DFT results

With DD-RSH-CAM, we obtain for Sr on Sn's site in rutile SnO2 (space group P42/mnm) a distance from the Sr atom to its nearest neighbour, O (charge +4) of 2.23 Å, a displacement of the Sr atom from the lattice site (charge +4) of 0.96 Å, a distance from the Sr atom to its nearest neighbour, O (charge +2) of 2.20 Å, a displacement of the Sr atom from the lattice site (charge +2) of 0.56 Å, a distance from the Sr atom to its nearest neighbour, O (charge +1) of 2.19 Å and a displacement of the Sr atom from the lattice site (charge +1) of 0.49 Å. With r2SCAN, we obtain for Sr on Y's site in cubic Y2O3 (space group Ia-3) (on the 8a site with 6 O neighbours at a mean 2.28 Å) a distance from the Sr atom to its nearest neighbour, O (charge 0) of 2.42 Å and a displacement of the Sr atom from the lattice site (charge 0) of 0.04 Å.